Simulation summary

Ni2AgCu3Al2 (space group R3m, no. 160) by DFT (PBEsol) => density of states within about 0.2 eV of the Fermi level 0.393 states/eV per atom
W2CrMn (space group Fm-3m, no. 225), on the lattice of Nb2CrMn by r2SCAN meta-GGA => net magnetic moment 0.44 μB/atom